{"formula": "CHCHCHC* dissociation to CCHCHC* + H* at the (110) surface of molybdenum", "xc": "harmonic transition-state theory on RPBE//rev-vdW-DF2", "log10 of the rate constant of the forward reaction in s⁻¹ at 200 °C": 7.4, "log10 of the rate constant of the forward reaction in s⁻¹ at 300 °C": 8.4, "log10 of the rate constant of the forward reaction in s⁻¹ at 400 °C": 9.2, "log10 kb (s⁻¹ per site, unit coverages) at 300 °C": 4.8}
{"formula": "InGaZnO₄ with an amorphous structure", "case": "Zn atom (neighbours O at 1.88, 1.94 and 1.97 Å; nearest metal Zn at 2.95 Å; 2.09 Å from the defect) at an O vacancy (charge +1; the missing O was bonded to 1 In, 1 Ga and 1 Zn; nearest metals In at 1.9 Å, Zn at 2.1 Å, Ga at 2.3 Å, In at 3.0 Å and In at 3.4 Å)", "xc": "HSE06 on r²SCAN geometries", "remark": "not checked against measurements; a learned potential made the glass; it may ionize in a larger cell; the isotropic part lacks core polarization; this form is never the stable one in HSE06", "isotropic ⁶⁷Zn hyperfine coupling constant [MHz]": 97.0, "smallest-magnitude principal value of the ⁶⁷Zn hyperfine tensor [MHz]": 91.0, "intermediate-magnitude principal value of the ⁶⁷Zn hyperfine tensor [MHz]": 94.0, "zinc-67 principal hyperfine parameter A of largest magnitude [MHz]": 107}
{"formula": "α-cristobalite SiO₂(101) at a hydroxyl coverage of 4.9 nm⁻² (one OH per silanol Si)", "case": "reaction O-SiI3* + H → O-SiI2* + HI (ligand's removal by a hydrogen atom; following O-H* + SiI4 → O-SiI3* + HI; the grafted Si is bonded to one O of the surface), 1.63 nm² cell", "xc": "HSE06-D3(BJ)//r²SCAN+rVV10 with a ωB97M-V cluster correction", "remark": "not checked against measurements", "reaction energy from separated reactants to separated products [eV]": -0.02, "relative energy of the adsorbed product state before desorption (separated reactants = 0) [eV]": -0.44, "energy of desorption of the volatile reaction product [eV]": 0.42}
{"formula": "the reaction CH3NH* → CH3* + NH* on Ru/Si-terminated CsCl-type RuSi(110)", "xc": "r²SCAN+rVV10//rev-vdW-DF2", "remark": "not checked against measurements", "ΔE_rxn (species adsorbed separately) [eV]": -0.08}